DFT results

Compound; Space group; System; Method; Computed bandgap energy [eV]
PdCu2In; P4/mmm; -; MS2; 0.00
Mg4ZnS3Se2; R3m; +1% biaxial strain in the (0001) plane; HSE06; 3.23